Calculated properties

## Zr6N5 (space group C2/m, #12), dilute Dy dopant
DFT-r2SCAN results
enthalpy of solution of Dy: -0.19 eV
ΔH_sol(Dy) at saturation: 0.24 eV
ΔV_rel(Dy): 4.0 Å^3

## V2B3 (space group Cmcm, #63), dilute Dy dopant
DFT-r2SCAN results
enthalpy of solution of Dy: 1.31 eV
ΔH_sol(Dy) at saturation: 3.11 eV
ΔV_rel(Dy): 11.6 Å^3